Computed values

The (110) surface of Cd2SPo (No. 122) (4.4 Å thin film) was studied in DFT-PBEsol, where its electron affinity equals 3.6 eV.
A (10-10) surface slab of Na3Sr3Sb2Bi (~14 Å thick, indexed on the ordered crystal's axes, outermost Sr replaced by Ca) was studied in DFT-r2SCAN, where its electron affinity equals 2.4 eV.
Within DFT-HSE06, the (110) surface of zincblende BePo (8.2 Å thin film) is found to have an electron affinity of 3.1 eV.
Within DFT-HSE06, the (001) surface of MnTiF6 (No. 225) (7.9 Å thin film) is found to have an electron affinity of 4.5 eV.
Within HSE12, a nanosheet of GeBi2Se4 (No. 166) (2 layers thick) is found to have an electron affinity of 4.8 eV.
Within MS-PBEl, a (100) surface slab of MgBiS2Br (~13 Å thick, indexed on the ordered crystal's axes, outermost Bi replaced by La) is found to have an electron affinity of 1.8 eV.
The (11-20) surface of CdZn4SeTe4 (No. 160) (4.3 Å thin film) was studied in DFT (LDA), where its electron affinity equals 3.1 eV.
Within HSEsol, a sheet of SnSSe (C2/m) (2 layers) is found to have an electron affinity of 5.1 eV.
A neutral Po vacancy in a sheet of RhPoBr (36-atom cell) was studied in TM (remark: doubtful), where its electron affinity equals 4.0 eV.
Within DFT (LDA), a sheet of N2S3Cl2 (P21) (1 layer) (remark: doubtful) is found to have an electron affinity of 4.5 eV.
Within DFT-HSE06, a (010) surface slab of TiTaO4 (~11 Å thick, indexed on the ordered crystal's axes) (remark: doubtful) is found to have an electron affinity of 3.5 eV.
Within DFT-HSE06, the (010) surface of Ba2Zn2PAsO (No. 8) (8.1 Å thin film) is found to have an electron affinity of 2.4 eV.